First-principles data

At the r2SCAN meta-GGA level, 3R-AgScO2 shows a rigidity modulus of 40 GPa and an E of 109 GPa.

At the r2SCAN+rVV10 level, Ca3MgTe2Br4 (space group R3m, no. 160) shows a rigidity modulus of 13 GPa and an E of 32 GPa.

At the r2SCAN+U level, SrPbCu4O4 (space group P-1, no. 2) shows a rigidity modulus of 17 GPa and an E of 47 GPa.

According to r2SCAN meta-GGA, Be5Si2N6 (space group Pmm2, no. 25) has a rigidity modulus of 198 GPa and an E of 465 GPa.

According to r2SCAN+U, Cs2TlCu3O3 (space group I-4, no. 82) has a rigidity modulus of 7 GPa and an E of 19 GPa.

At the r2SCAN meta-GGA level, Ta3MnFe8Al4 (space group Pm-3m, no. 221) shows a rigidity modulus of 161 GPa and an E of 390 GPa.

According to r2SCAN+rVV10, ZnSiAs2 (space group P-4m2, no. 115) has a rigidity modulus of 48 GPa and an E of 119 GPa.

According to DFT (PBEsol), LaIr2CdBi2 (space group P-4m2, no. 115) has a rigidity modulus of 26 GPa and an E of 71 GPa.

At the r2SCAN meta-GGA level, NiSn (space group P63/mmc) shows a rigidity modulus of 55 GPa and an E of 143 GPa.

According to r2SCAN+rVV10, La2In2BiSb3 (space group Pm, no. 6) has a rigidity modulus of 33 GPa and an E of 83 GPa.

According to r2SCAN+U, SnV4O9 (space group P4/n) has a rigidity modulus of 40.4 GPa and an E of 97.2 GPa.

According to r2SCAN+rVV10, Sn5Te7 (space group C2/m, no. 12) has a rigidity modulus of 13 GPa and an E of 35 GPa.